DFT results

We ran PBEsol on HSE06 geometries on a W–N defect pair (W_Hf–N_O) in HZO in Pc, no. 7 (polar orthorhombic phase, Hf and Zr in alternate (001) planes, charge 0, spin 1/2, on the O site with 2 Hf and 1 Zr at a mean 2.11 Å, about C1 symmetry, nucleus: O with 1 Hf at 2.02 Å and 2 Zr at 2.03 to 2.14 Å, 2.77 Å from the atom with the most spin) (remark: the sign means little, as η is near 1) and found that its ¹⁷O quadrupolar coupling constant C_Q is -0.87 MHz.

When Mg on Hf's site next to Si on Hf's site in HfO2 in Pca21 (charge -1, spin 1/2, about C1 symmetry, nucleus: O with 1 Mg at 2.03 Å and 2 Hf at 2.04 to 2.11 Å, 2.98 Å from the atom with the most spin) is calculated with r2SCAN on HSE06 geometries (remark: this charge is never the stable one; the electron may be partly the host's own), the ¹⁷O quadrupolar coupling constant C_Q is 1.29 MHz and the N↑ − N↓ in the atom's Voronoi cell is 0.025 electrons.

We ran r2SCAN on HSE06 geometries on a Zn–Sn defect pair (Zn_Ga–Sn_Ga) in monoclinic IGZO in P2/m, no. 10 (Ga and Zn ordered in rows, charge +1, spin 1/2, about C1 symmetry, nucleus: O with 2 Ga at 1.90 to 2.15 Å and 2 Zn at 1.97 to 2.02 Å, 2.65 Å from the atom with the most spin) and found that its ¹⁷O quadrupolar coupling constant C_Q is -2.46 MHz and its N↑ − N↓ in the atom's Voronoi cell is 0.049 electrons.

We ran r2SCAN on HSE06 geometries on a vacancy–P defect pair (Va_O–P_Si) in tetragonal hafnium silicate in I41/amd, no. 141 (charge 0, spin 1/2, about Cs symmetry, nucleus: O with 1 P at 1.64 Å and 2 Hf at 2.14 to 2.24 Å, 4.3 Å from the atom with the most spin, mean of 2 alike) (remark: this charge is never the stable one) and found that its ¹⁷O quadrupolar coupling constant C_Q is -4.64 MHz and its N↑ − N↓ in the atom's Voronoi cell is 0.032 electrons.

We ran r2SCAN on HSE06 geometries on a Zr–Ca defect pair (Zr_Y–Ca_Y) in cubic yttrium oxide (charge +1, spin 1/2, on the Y site with 6 O at a mean 2.28 Å and the Y site with 6 O at a mean 2.28 Å, about C1 symmetry, nucleus: O with 4 Y at 2.22 to 2.37 Å, 2.98 Å from the atom with the most spin) and found that its ¹⁷O quadrupolar coupling constant C_Q is 1.30 MHz and its N↑ − N↓ in the atom's Voronoi cell is 0.067 electrons.

When a Sn–S defect pair (Sn_Si–S_O) in low quartz (silica) (charge -1, spin 1/2, about C1 symmetry, nucleus: O with 1 Si at 1.59 Å and 1 Sn at 2.01 Å, 2.01 Å from the atom with the most spin) is calculated with r2SCAN on HSE06 geometries, the ¹⁷O quadrupolar coupling constant C_Q is 3.60 MHz and the N↑ − N↓ in the atom's Voronoi cell is 0.156 electrons.

We ran r2SCAN on HSE06 geometries on a Mn-for-Ti substitution (Mn_Ti) in rutile (titanium dioxide) (charge +1, spin 2, about C1 symmetry, nucleus: O with 1 Mn at 1.86 Å and 2 Ti at 1.95 to 1.96 Å, 1.86 Å from the atom with the most spin) (remark: a lower, rearranged state exists) and found that its ¹⁷O quadrupolar coupling constant C_Q is -3.88 MHz and its N↑ − N↓ in the atom's Voronoi cell is 0.021 electrons.

We ran DD-PBE0 on HSE06 geometries on a Si–Si defect pair (Si_Zr–Si_Zr) in monoclinic zirconia (charge +1, spin 1/2, about C1 symmetry, nucleus: O with 2 Si at 1.66 to 1.88 Å and 1 Zr at 2.37 Å, 4.26 Å from the atom with the most spin) (remark: the sign means little, as η is near 1) and found that its ¹⁷O quadrupolar coupling constant C_Q is -4.22 MHz.

We ran r2SCAN on HSE06 geometries on a vacancy–Hf defect pair (Va_O–Hf_Ge) in α-quartz germanium dioxide in P3121, no. 152 (charge +1, spin 1/2, about C1 symmetry, nucleus: O with 2 Ge at 1.73 to 1.77 Å, 1.77 Å from the atom with the most spin) (remark: this charge is never the stable one) and found that its ¹⁷O quadrupolar coupling constant C_Q is -7.78 MHz and its N↑ − N↓ in the atom's Voronoi cell is 0.080 electrons.

When a Ni-for-Al substitution (Ni_Al) in alpha-alumina (charge -1, spin 1, about C3 symmetry, nucleus: O with 4 Al at 1.83 to 2.01 Å, 4.2 Å from the atom with the most spin, mean of 3 alike) is calculated with r2SCAN on HSE06 geometries, the ¹⁷O quadrupolar coupling constant C_Q is 2.18 MHz and the N↑ − N↓ in the atom's Voronoi cell is 0.003 electrons.

We ran r2SCAN on HSE06 geometries on a H–F defect pair (H_i–F_O) in tetragonal zirconium silicate in I41/amd, no. 141 (charge -1, spin 1/2, about C1 symmetry, nucleus: O with 1 Si at 1.65 Å and 2 Zr at 2.17 to 2.25 Å, 4.49 Å from the atom with the most spin) (remark: the sign means little, as η is near 1) and found that its ¹⁷O quadrupolar coupling constant C_Q is 2.94 MHz.

We ran r2SCAN on HSE06 geometries on a Pt-for-Ga substitution (Pt_Ga) in beta-gallium oxide in C2/m, no. 12 (charge 0, spin 1/2, on the Ga site with 6 O at a mean 2.00 Å, about C1 symmetry, nucleus: O with 3 Ga at 1.84 to 2.01 Å and 1 Pt at 2.29 Å, 2.29 Å from the atom with the most spin) and found that its ¹⁷O quadrupolar coupling constant C_Q is -2.43 MHz and its N↑ − N↓ in the atom's Voronoi cell is 0.138 electrons.

When Tc on Zn's site in B4 ZnO (charge +2, spin 1/2, about Cs symmetry, nucleus: O with 3 Zn at 1.95 to 1.97 Å and 1 Tc at 2.15 Å, 2.15 Å from the atom with the most spin) is calculated with PBEsol on HSE06 geometries (remark: the ground state is unsure), the ¹⁷O quadrupolar coupling constant C_Q is 0.52 MHz and the N↑ − N↓ in the atom's Voronoi cell is 0.013 electrons.

We ran r2SCAN on HSE06 geometries on a Bi-for-Sn substitution (Bi_Sn) in rutile tin dioxide in P42/mnm, no. 136 (charge 0, spin 1/2, about D2h symmetry, nucleus: O with 2 Sn at 2.05 Å and 1 Bi at 2.18 Å, 2.18 Å from the atom with the most spin, mean of 4 alike) and found that its ¹⁷O quadrupolar coupling constant C_Q is 6.52 MHz and its N↑ − N↓ in the atom's Voronoi cell is 0.107 electrons.

When N on O's site in bixbyite In2O3 in Ia-3 (charge +2, spin 1/2, about C1 symmetry, nucleus: O with 4 In at 2.09 to 2.29 Å, 3.23 Å from the atom with the most spin) is calculated with r2SCAN on HSE06 geometries, the ¹⁷O quadrupolar coupling constant C_Q is -1.37 MHz and the N↑ − N↓ in the atom's Voronoi cell is 0.029 electrons.